{"compound": "SnCO₄", "space_group": "I4̄, no. 82", "method": "MACE-MPA-0+D3(BJ) (machine-learned potential)", "G_Hill [GPa]": 12.95, "Hill-averaged Young's modulus [GPa]": 34.74, "second-order elastic constant C11 [GPa]": 80.56, "second-order elastic constant C12 [GPa]": 12.92, "second-order elastic constant C13 [GPa]": 30.24, "second-order elastic constant C33 [GPa]": 36.16}
{"compound": "In₄AlGaSb₆", "space_group": "P3m1, no. 156", "system": "-2.4% (0001) biaxial strain", "method": "PET-MAD-S 1.6 (machine-learned potential)", "mean atomic volume [Å³ per atom]": 31.9}